{"formula": "O vacancy near the interface of SiO2 on polar Al0.25Ga0.75N surfaces", "case": "5.6 Å into the amorphous SiO2 from interface 1, the metal face, (0001), of Al0.25Ga0.75N against SiO2, at a site bonded to 2 Si", "xc": "r2SCAN", "remark": "one site in one model; shallow levels aren't counted", "lowest-energy charge state with the Fermi level at the Al0.25Ga0.75N valence band edge [e]": 2, "most stable defect charge when the Fermi energy is at the bottom of the Al0.25Ga0.75N conduction band [e]": 0.00}
{"formula": "V_N + 2H defect close to the interface of Si3N4 on the polar faces of Al0.25Ga0.75N", "case": "1.4 Å into the Al0.25Ga0.75N from interface 1, the metal face, (0001), of Al0.25Ga0.75N against Si3N4", "xc": "r2SCAN", "remark": "one site in one model; shallow levels aren't counted; the passivant doesn't stay bonded at the defect; its depth differs with its charge", "lowest-energy charge state with the Fermi level at the Al0.25Ga0.75N valence band edge [e]": 3, "most stable defect charge when the Fermi energy is at the bottom of the Al0.25Ga0.75N conduction band [e]": 1}
{"formula": "N on O's site near the interface of Al2O3 on Al0.25Ga0.75N(0001)", "case": "0.7 Å into the amorphous Al2O3 from interface 1, the Ga face, (0001), of Al0.25Ga0.75N against Al2O3, at a site bonded to 2 Al + 1 Ga", "xc": "HISS", "remark": "one site in one model; shallow levels aren't counted", "lowest-energy charge state with the Fermi level at the Al0.25Ga0.75N valence band edge [e]": 3, "most stable defect charge when the Fermi energy is at the bottom of the Al0.25Ga0.75N conduction band [e]": -1}